Simulation summary

CaRhIn [Pnma] by r²SCAN → θ<sub>D</sub> from the mean sound velocity 234.8 K
Ir2TiGa [Fm-3m] by TM → density of states within about 0.2 eV of the Fermi energy 1.281 states/eV per atom, Fermi velocity averaged over the Fermi surface 1.866 10⁵ m/s
VFeCoRh [Pmmm] by GGA-PBEsol → net magnetization 0.31 μ_B/atom
TlVF<sub>8</sub> [Amm2] by HSE06 → calculated band-gap energy 3.18 eV